Computed values

crystal  space group  system  functional  ¹³C isotropic hyperfine parameter a_iso [MHz]  axial component b of the carbon-13 hyperfine tensor (A∥ = a + 2b) [MHz]  atomic spin population (Voronoi partitioning) [electrons]
C  Fd-3m  Be on C's site next to Sn on C's site, charge +1, spin 1/2, about Cs symmetry, nucleus: C with 4 C at 1.53 to 1.55 Å, 2.36 Å from the atom with the most spin, mean of 2 alike  PBEsol on HSE06 geometries  6.43  2.34  0.016